wurtzite GaN, gallium-site technetium, charge +2, spin 1, about C3v symmetry, nucleus: Ga with 4 N at 1.94 to 1.96 Å, 5.53 Å from the atom with the most spin, mean of 3 alike
functional: DD-PBE0 on HSE06 geometries
C_Q(⁶⁹Ga): 5.86 MHz
N↑ − N↓ in the atom's Voronoi cell: 0.000 electrons

wurtzite AlN (space group P63mc), Hf on Al's site next to Zn on Al's site, in its lowest form at each charge
functional: DFT (r2SCAN)
remark: not checked against measurements
V_rel (q = +1, E_F = VBM): 11.2 Å3
Ω_rel for q = +1 with E_F at the conduction-band minimum: 17.9 Å3
slope of defect formation energy vs. (001) biaxial tensile strain, charge state +1, Fermi level at VBM: -232 meV/%
strain derivative of the defect formation energy for uniaxial stress along [100] (tensile strain positive), charge state +1, E_F at the VBM, minimum over defect orientations: -84 meV/%
maximum strain derivative of the defect formation energy over orientations, uniaxial tension along [100], charge state +1, Fermi level at the VBM: -82 meV/%

the reaction MoO2(acac)2* → MoO2(acac)* + acac* on Mo(321) precovered with 16.2 B per nm², 1.67 nm² cell, acac: acetylacetonate
functional: optB88-vdW//rev-vdW-DF2
remark: the same calculation in rev-vdW-DF2 missed its lab check on clean surfaces' barriers; the barrier may be too high, as the path starts above the reactants' lowest state
E_a from the adsorbed reactant: 1.49 eV
energy of the activated complex relative to the reactant in the gas phase: -2.85 eV

β-Ga2O3, oxygen-site phosphorus, O site with Ga coordination number 3 and average bond distance 1.91 Å, supercell moment 1 μB for charge 0, 0 μB for charge -1
functional: DFT (r2SCAN)
remark: one charge is never the lowest (negative U); such energies were too low in their lab check
vertical photoionisation energy for electron release from charge state -1: 2.04 eV

wurtzite ZnO (space group P63mc), Cu on Zn's site next to interstitial Li, charge 0, Cs symmetry, local vibrational mode: the highest of 7, mostly of atoms other than the defect's Li
functional: HSE06 at r2SCAN's lattice
remark: its lab check passed, but had no case like this
harmonic vibrational wavenumber: 674 cm^-1

surface reaction N(CH3)2(ads) → CH3NCH2(ads) + H(ads) on Co/Si-terminated CoSi(100) with 12.8 Si adatoms per nm², surface cell area 1.17 nm²
functional: RPBE//rev-vdW-DF2
remark: the barrier may be too high, as the path starts above the reactants' lowest state; the surface itself rearranges
E_a from the adsorbed reactant: 1.44 eV
difference in gas-referenced transition-state energy between the covered and clean surfaces (covered − clean): 0.61 eV

stibnite Sb2S3 (space group No. 62), molybdenum interstitial defect
functional: r2SCAN+rVV10
remark: this charge state isn't settled
shortest Mo–S bond length, q = +6: 2.17 Å
shortest Mo–S bond length, q = +4: 2.27 Å
shortest Mo–S bond length, q = +3: 2.44 Å
shortest Mo–S bond length, q = -1: 2.30 Å
shortest Mo–S bond length, q = -2: 2.42 Å
shortest Mo–S bond length, q = -3: 2.46 Å

the gas-phase protolysis Si(OCH3)3(OH) + H2O → Si(OCH3)2(OH)2 + CH3OH
functional: ωB97X-D3(BJ)
reaction entropy ΔS_r (298 K, 1 bar): 13.3 J/(mol K)
zero-point energy correction to the reaction enthalpy: 4.3 kJ/mol

gas-phase abstraction Rh(EtCp)(cod) + H → Rh(cyclo[CH2CH2CHCHCH2CHCHCH])(EtCp) + H2, cod: 1,5-cyclooctadiene
functional: PBE0-D3(BJ)//ωB97X-D3(BJ)
remark: the same calculation in ωB97M-V missed its lab check on transition metals' reaction enthalpies
enthalpy of reaction at 298 K: -58.7 kJ/mol

amorphous Si2N2O surface with 1.7 NH2/nm², 3.4 OH/nm² and 3.4 NH/nm², etch step (*NH)2(*O)SiF + HF(g) + NH3(g) → (*NH)(*O)SiF2 + *NH2 + NH3(g) (HF breaking the Si-N back bond, with NH3 as the proton's relay), initial-state bond distances at the Si site: 1.59 Å to F, 1.64 Å to O, 1.69 and 1.71 Å to N, with the 1.71 Å bond breaking, surface cell of 1.18 nm²
functional: transition-state theory on HSE06-D3(BJ)//r2SCAN+rVV10
remark: r2SCAN+rVV10 missed its lab check on barriers; a higher saddle may lie on the way; a proton is already shared or passed in the adsorbed state; its edge-sharing tetrahedra may be unusually reactive; one patch of a glass that a learned potential made; one site of one small amorphous model; the surface is metastable, as it has a lower form
log10 of the forward rate constant (s⁻¹) at 25 °C, starting from the adsorbed reactant: -0.6
log10 of the forward rate constant (s⁻¹) at 250 °C, starting from the adsorbed reactant: 4.8
log10 of the forward rate constant (s⁻¹) at 600 °C, starting from the adsorbed reactant: 7.6

fluorinated anatase TiO2(001), with 4.7 terminal F per nm², after replacing 4.7 O per nm² by 2 F each, reaction O(surface) + F2(g) → 2 F(surface) + 1/2 O2(g), 1.28 nm² cell
functional: rev-vdW-DF2//r2SCAN+rVV10
remark: not checked against measurements; a rebuilt layer, which a real surface needn't reach
average reaction energy from zero to this coverage: -4.24 eV

conversion of HOCl and SiH2(GeH3)2 to HCl and SiH(OH)(GeH3)2 in an aqueous medium, pure water as a continuum only, non-dissociated solutes at 1 mol/L
functional: DLPNO-CCSD(T)/CBS//B3LYP-D4 plus ωB97M-V/SMD solvation
remark: checked against only a few measurements
Gibbs free energy change for the reaction at 25 °C: -322.5 kJ/mol

gas-phase ligand exchange Hf(N(CH3)2)3Cp + SiH2Cl2 → Hf(N(CH3)2)2CpCl + SiH2ClN(CH3)2
functional: PBE0-D3(BJ)//ωB97X-D3(BJ)
remark: not checked against measurements
activation enthalpy at 298 K relative to the separated reactants on the singlet surface: -1.6 kJ/mol

an extra Sn atom in amorphous Ta2O5, charge +3, mean over cells' lowest sites
functional: DFT (r2SCAN)
remark: a learned potential made the glass
Q_B(Sn): 2.04 e
total spin moment of the cell: 1 μ_B

the reaction AlH(dmap)* → Al(dmap)* + H* on Al-terminated NiAl(100), dmap: 1-dimethylamino-2-propoxide
functional: r2SCAN+rVV10//rev-vdW-DF2
remark: the same calculation in rev-vdW-DF2 missed its lab check
E_a from the adsorbed reactant: 0.47 eV

non-crystalline Ga-Zn oxide of metal composition Ga:Zn = 1:1, Zn atom (with a share of the trapped electrons; neighbours O at 1.99, 2.03 and 2.13 Å; nearest metal Zn at 2.63 Å; 1.54 Å from the defect) at an O vacancy (charge 0; the missing O was bonded to 1 Ga and 3 Zn; nearest metals Zn at 1.5 Å, Zn at 1.6 Å, Zn at 1.9 Å, Ga at 1.9 Å and Zn at 3.7 Å)
functional: DFT (r2SCAN)
remark: such values missed their lab check; a learned potential made the glass
⁶⁷Zn C_Q: 23.3 MHz
asymmetry parameter of the nuclear quadrupole interaction: 0.57